First-principles data

Q: What does GGA-PBEsol give for a neutral Ru vacancy (site 1 of 3) in Sc4Ru3Pd [P4/mmm] (32-atom cell, from the pure elements)?
A: The formation energy is 1.72 eV.

In experiments on Li2O (Fm-3m), the band gap is 8.0 eV (single crystal).
Q: What does r²SCAN+D4 give for tetragonal Li2O [P42/mnm]?
A: The calculated band gap is 4.18 eV.

Task: estimate the r2SCAN meta-GGA result for tetragonal Ac2MgO4 [I4/mmm].
Answer: calculated widest gap near the Fermi level 2.970 eV and calculated gap between filled and empty levels 2.970 eV

Q: What does DFT-LDA give for the (10-11) surface of AgAsO3 [R-3] (12.4 Å film)?
A: The ionization potential is 6.73 eV.

Q: What does PET-OMat-S (machine-learned potential) give for triclinic Cd3Mg4S8Zn [P1]?
A: The formation energy is -1.05 eV/atom.

Q: What does GGA-PBEsol give for tetragonal La4Se5Sr [I4/mmm]?
A: The formation energy is -2.03 eV/atom.

Q: What does DFT-LDA give for the (11-20) trigonal BiCsGaH surface [P3m1] (6.8 Å slab)?
A: The ionization potential is 3.86 eV.

Task: estimate the DFT-LDA result for Pb substituting for Sb (7-fold site) in RbSb [P212121] (1 in 16) (remark: doubtful: the moment doesn't fit the electron count, so bands are partly filled on this k-mesh).
Answer: net spin moment of the cell 0.541 μB and largest spin moment on one atom 0.345 μB

Q: What does MS1 give for tetragonal Ag3Cu [P4/mmm]?
A: The calculated band gap is 0.00 eV.

Q: What does DFT-LDA give for V substituting for Ti in NiAs-type TiSe [P63/mmc] (1 in 18)?
A: The density of states within about 0.4 eV of the Fermi level is 0.748 states/eV per atom.

Q: What does HSE06 hybrid DFT give for the (100) surface of BiAlO3 [Pnma] (5.4 Å film)?
A: The calculated smallest direct gap is 4.315 eV.

Q: What does GGA-PBEsol give for TaCo6Si6 [P6/mmm] (remark: without LO-TO splitting)?
A: The highest zone-center phonon is 507 cm-1.